DFT results

At the HSE06 + transition-state theory with a kT/h prefactor level, a Si dangling bond (backed by two C and one N) near the interface of nitrided SiO2 on 4H-SiC(11-20) (0.6 Å into the 4H-SiC from interface 2, total charge 0, reaction: Si-H + H′2 → Si-H′ + HH′) (remark: one path at one site in one model; this method missed its lab check) shows a log10 kf (kf in s⁻¹, ZPE-corrected) at 125 °C of -13.1, a log10 kf (kf in s⁻¹, ZPE-corrected) at 400 °C of -2.3, a zero-point-corrected log10 of the reverse reaction rate in s⁻¹ at 125 °C of -20.7 and a zero-point-corrected log10 of the reverse reaction rate in s⁻¹ at 400 °C of -6.8.

At the r2SCAN+rVV10 + transition-state theory with a kT/h prefactor level, an O vacancy near the interface of SiO2 on Si0.75Ge0.25(001) strained to Si (2.0 Å into the amorphous SiO2 from interface 1, total charge 0, reaction: Si-Si + H2O → Si-OH + H-Si) (remark: one path at one site in one model; not checked against measurements) shows a log10 kf (kf in s⁻¹, ZPE-corrected) at 125 °C of 1.0, a log10 kf (kf in s⁻¹, ZPE-corrected) at 400 °C of 6.1, a zero-point-corrected log10 of the reverse reaction rate in s⁻¹ at 125 °C of -13.9 and a zero-point-corrected log10 of the reverse reaction rate in s⁻¹ at 400 °C of -2.7.

According to HSE06 + transition-state theory with a kT/h prefactor, a regular O atom near the interface of amorphous Al2O3 on amorphous InGaZnO4 (5.1 Å into the amorphous Al2O3 from interface 1, total charge +1, reaction: O-H → H on another O, sought towards the channel's middle) (remark: one path at one site in one model; not checked against measurements) has a log10 kf (kf in s⁻¹, ZPE-corrected) at 125 °C of 7.3, a log10 kf (kf in s⁻¹, ZPE-corrected) at 400 °C of 9.8, a zero-point-corrected log10 of the reverse reaction rate in s⁻¹ at 125 °C of 4.0 and a zero-point-corrected log10 of the reverse reaction rate in s⁻¹ at 400 °C of 7.8.

According to LC-ωPBE + transition-state theory with a kT/h prefactor, an Si2=N• dangling bond near the Si3N4/polar GaN interfaces (2.7 Å into the amorphous Si3N4 from interface 1, the Ga face, (0001), of GaN against Si3N4, total charge 0, reaction: N• + H2 → N-H + H) (remark: one path at one site in one model; the bonds that change differ from those named; the released atom ends up bonded, not free; not checked against measurements) has a log10 kf (kf in s⁻¹, ZPE-corrected) at 125 °C of 4.9, a log10 kf (kf in s⁻¹, ZPE-corrected) at 400 °C of 8.4, a zero-point-corrected log10 of the reverse reaction rate in s⁻¹ at 125 °C of -14.5 and a zero-point-corrected log10 of the reverse reaction rate in s⁻¹ at 400 °C of -3.1.